We ran r2SCAN+rVV10 on triclinic C2H3N3O4SZn (No. 2) and found that its VB1–VB2 splitting is 0.01 eV. We ran r2SCAN+U on ZnVP2O7 (P21/c) and found that its average Bader volume of Zn is 9.9 Å³, its average Bader volume of V is 10.8 Å³, its average Bader volume of P is 2.7 Å³ and its average Bader volume of O is 13.9 Å³. We ran r²SCAN on rhombohedral Ag2 Ca2 La1 Sn2 (No. 166) and found that its dip position in the reflection spectrum is 420 nm and its dip reflectivity R_dip is 38 %. When orthorhombic Mg2 Pd3 Sn1 (No. 65) is calculated with r²SCAN, the ρλ along the worst axis is 11.4 ×10⁻¹⁶ Ω m². We ran r2SCAN shifted to the HSE06 gap on oP32-Ge and found that its calculated absorption onset energy minus bandgap is 0.60 eV, its threshold energy for direct absorption of 10 per micrometer is 1.92 eV, its direct optical absorption coefficient α at λ = 589 nm is 18 per μm and its maximum theoretical PV efficiency for a 0.5-micrometer-thick absorber (direct absorption only) is 16.9 %. We ran r²SCAN on orthorhombic Ga8 Ir3 Tb3 (No. 71) and found that its ρλ along the worst axis is 35.5 ×10⁻¹⁶ Ω m². When tetragonal Ba1 Bi2 Sc2 (No. 139) is calculated with r2SCAN+rVV10, the ρλ along the worst axis is 35.8 ×10⁻¹⁶ Ω m² and the spin polarization P of the electric current is 83 %. We ran r²SCAN on tetragonal W1 Zn1 Zr2 (No. 123) and found that its C_abs/V of a small sphere in water (400–700 nm) is 11 μm²/μm³ and its C_abs/V of a small sphere in water (700–1350 nm) is 6.6 μm²/μm³. When cubic Cr4 Mo1 Ti1 (No. 216) is calculated with r²SCAN, the real permittivity ε′ at 633 nm is 7.9 and the imaginary permittivity ε″ at 633 nm is 54. When HoNi2P2 (I4/mmm) is calculated with r²SCAN, the average Bader volume of Ho is 14.4 Å³, the average Bader volume of Ni is 11.3 Å³ and the average Bader volume of P is 15.9 Å³. We ran r²SCAN on Ni2CoAl (F-43m) and found that its partial DOS of Ni 3d states at E_F per eV and Ni atom is 1.02, its partial DOS of Co 3d states at E_F per eV and Co atom is 0.92 and its partial DOS of Al 3p states at E_F per eV and Al atom is 0.30. When tetragonal P2 Rh1 Sr1 Ti1 (No. 119) is calculated with r²SCAN, the G is 30.8 GPa, the Young's modulus is 82.1 GPa, the Poisson ratio (ν) is 0.33, the D_calc is 5.14 g cm⁻³, the bulk modulus −V(∂P/∂V) is 78.7 GPa and the universal anisotropy factor A_U is 0.39.